Computed values

- GaV2O4 in Cm: r2SCAN+U maximum on-site magnetic moment 1.85 μB, μ_0M 0.00 T, energy advantage of parallel spin alignment over the best alternative arrangement -155 meV per magnetic atom
- cubic Li27Cr4N16 in I-43m: GGA-PBEsol maximum on-site magnetic moment 0.52 μB, μ_0M 0.08 T, absolute value of the spin polarization at E_F 100 %, energy advantage of parallel spin alignment over the best alternative arrangement 25 meV per magnetic atom
- triclinic NaLiCuOF2 in P1: r²SCAN maximum on-site magnetic moment 0.62 μB, μ_0M 0.00 T, energy advantage of parallel spin alignment over the best alternative arrangement -42 meV per magnetic atom
- tetragonal Mn2CuGa in P4/mmm: r²SCAN maximum on-site magnetic moment 3.73 μB, μ_0M 0.00 T, absolute value of the spin polarization at E_F 0.00 %, energy advantage of parallel spin alignment over the best alternative arrangement -13 meV per magnetic atom
- orthorhombic TmCuO3 in Pnma: r2SCAN+U (remark: 4f moments left out) maximum on-site magnetic moment 0.86 μB, μ_0M 0.00 T
- triclinic Y3MnO6 in P-1: r2SCAN+U (remark: the magnetic order is undecided) maximum on-site magnetic moment 3.43 μB, μ_0M 0.34 T, energy advantage of parallel spin alignment over the best alternative arrangement 0.0 meV per magnetic atom
- tetragonal LaMnCoSn2 in P4/nmm: r²SCAN maximum on-site magnetic moment 4.16 μB, μ_0M 0.00 T, absolute value of the spin polarization at E_F 0.00 %, energy advantage of parallel spin alignment over the best alternative arrangement -89 meV per magnetic atom
- orthorhombic MgNiZrO4 in Pnma: r2SCAN+U maximum on-site magnetic moment 1.66 μB, μ_0M 0.00 T, energy advantage of parallel spin alignment over the best alternative arrangement -1 meV per magnetic atom
- orthorhombic Ba2ReCO3 in Immm: r²SCAN maximum on-site magnetic moment 0.45 μB, μ_0M 0.00 T, absolute value of the spin polarization at E_F 0.00 %, energy advantage of parallel spin alignment over the best alternative arrangement -9 meV per magnetic atom
- hexagonal CuHfO3 in P6_3mc: r2SCAN+U maximum on-site magnetic moment 0.69 μB, μ_0M 0.00 T, energy advantage of parallel spin alignment over the best alternative arrangement -1 meV per magnetic atom
- orthorhombic NiZr2O5 in Pnma: r2SCAN+U maximum on-site magnetic moment 1.68 μB, μ_0M 0.00 T, energy advantage of parallel spin alignment over the best alternative arrangement -7 meV per magnetic atom
- TiCo5Bi in P4/mmm: r²SCAN (remark: the magnetic order is undecided) maximum on-site magnetic moment 1.82 μB, μ_0M 0.75 T, absolute value of the spin polarization at E_F 69 %
- Ni3VO5 in P2/m: r2SCAN+U maximum on-site magnetic moment 1.70 μB, μ_0M 0.07 T, energy advantage of parallel spin alignment over the best alternative arrangement -57 meV per magnetic atom
- orthorhombic BaYZrPdAu in Pmmn: r²SCAN (remark: the magnetic order is undecided) maximum on-site magnetic moment 0.08 μB, μ_0M 0.00 T, absolute value of the spin polarization at E_F 5 %
- Ba4CoS5 in Pnma: r²SCAN maximum on-site magnetic moment 2.35 μB, μ_0M 0.00 T, energy advantage of parallel spin alignment over the best alternative arrangement -24 meV per magnetic atom
- trigonal Fe2(P2O7)Cl2 in P-3: r²SCAN maximum on-site magnetic moment 3.73 μB, μ_0M 0.00 T, energy advantage of parallel spin alignment over the best alternative arrangement -9 meV per magnetic atom